DFT results

Compound, Space group, System, Theory, Remark, Result
MgCd₆HgTe₈, "P1, No. 1", -, HSE06, -, calculated width of the largest electronic gap close to E_F 1.407 eV; calculated ε(lowest unoccupied) − ε(highest occupied) 1.407 eV
Zr3In, I4/mmm, -, HSE06, -, DOS near E_F (about ±0.4 eV) 0.701 states/eV per atom
ScSbO₃, "R3m, No. 160", -, HSE06, -, volume 14.8 Å³ per atom
MoRuAl4, Cmmm, "(010) surface, 12.7 Å film", LDA (VWN), doubtful: it includes the strain energy of another functional's geometry, surface energy per unit area 1.19 J/m²
zinc-blende FeN, F-43m, -, TM, -, DOS near E_F (about ±0.4 eV) 0.653 states/eV per atom
Hf2ZrNbN4, P-6m2, "(11-20) surface, 6.2 Å film", PET-MAD-S 1.6 (machine-learned potential), -, surface energy per unit area 2.72 J/m²
TlAuSe, C2/m, -, r²SCAN, -, unit-cell parameter a 10.74 Å; unit cell dimension b 6.728 Å; lattice parameter c 5.559 Å
In₄Al₃P₃As₄, "Cm, No. 8", "mercury atom occupying an aluminum lattice site (site 2 of 3), 1 in every 9 substituted", PBEsol, doubtful, M_tot per cell 0.396 μB; maximum local spin moment 0.058 μB
GaAl₂As₃, "Pm, No. 6", "neutral vacancy on the gallium sublattice (site 1 of 2), relative to the pure elements, supercell of 24 atoms", PBEsol+D3, doubtful: it includes the strain energy of another functional's geometry, formation energy 3.56 eV
FeCo₆Ga₅ (010) surface, "Cmmm, No. 65", film thickness 12.1 Å, PET-OMat-S (machine-learned potential), -, surface energy per unit area 1.38 J/m²
CaBe2Ge2-type ThCo₂P₂, -, -, r²SCAN, -, DOS near E_F (about ±0.4 eV) 0.350 states/eV per atom; spin polarization P close to the Fermi level 5.82 %; maximum local spin moment 0.924 μB
Ba₈Pt₃S, "R3̄m, No. 166", -, HSE06, -, formation enthalpy -0.89 eV/atom
4Hb-TaSe2, P63/mmc, "Ga substituting for Ta (site 2 of 2), 1 in 12", SevenNet-0 (machine-learned potential), doubtful: it includes the strain energy of another functional's geometry, energy of substitution 1.52 eV
ZrMoWO₈, "Cc, No. 9", -, r²SCAN, doubtful, directionally averaged hole effective mass (harmonic mean) 2.166 mₑ
Rh₃Pt (100) surface, "I4/mmm, No. 139", film thickness 7.6 Å, r²SCAN, -, surface energy per unit area 2.53 J/m²
Ti4Ru5Si, P4/mmm, "(101) surface, 11.9 Å film", SCAN+rVV10, -, workfunction 3.71 eV